DFT results

| compound | space group | method | calculated E_g [eV] | expt. |
|---|---|---|---|---|
| ScZnPO | No. 166 | HSE06 | 1.43 | - |
| CsRbSn2 intermetallic | No. 15 | HSE06 | 1.19 | - |
| MnRu4Si3 (manganese ruthenium silicide) | No. 123 | PBE | 0.00 | - |
| LiMnIO6 | R-3 | r2SCAN | 2.40 | - |
| AuBF4 | No. 37 | HSE06 | 2.45 | - |
| thallium indium diselenide | No. 119 | an optimally tuned hybrid with spin-orbit coupling | 1.48 | TlInSe2 (I4/mcm): band gap = 1.1 eV |
| KNaThF6 (potassium sodium thorium fluoride) | No. 147 | r2SCAN | 7.45 | - |
| lead(II) sulfate | No. 31 | HSE06 | 5.92 | - |
| Hg4SeS3 | No. 6 | HSE06 | 2.21 | - |
| Li2NiMnTi2O8 | No. 12 | r2SCAN+U | 1.68 | - |
| Li6Mn5O12 (lithium manganese oxide) | No. 12 | r2SCAN+U | 0.84 | - |
| chalcopyrite AuInTe2 | - | r2SCAN | 0.00 | - |
| RbBi2IF6 | No. 5 | r2SCAN+rVV10 | 3.33 | - |
| Ba2InBSe5 | No. 25 | r2SCAN | 0.95 | - |
| caesium telluride | No. 136 | PBE | 1.23 | Cs2Te (Pnma): band gap = 3.3 eV |
| Rb2SrS2 (rubidium strontium sulfide) | No. 72 | HSE06 | 3.14 | - |